According to CAM-B3LYP+SOC, SrGeV₂O₈ (space group P3̄, trigonal) has a calculated band gap of 8.00 eV.

According to GGA-PBEsol, Lu₂In₃Ga₃N₈ (space group P3m1, trigonal) has a bulk modulus of 145 GPa.

According to evGW0@r²SCAN, Al₃NAs₂ (space group I4̄m2, tetragonal) has a calculated band gap of 1.23 eV.

According to r²SCAN, LaAgMo₂O₈ (space group I4̄, tetragonal) has a volume of 13.9 Å³ per atom.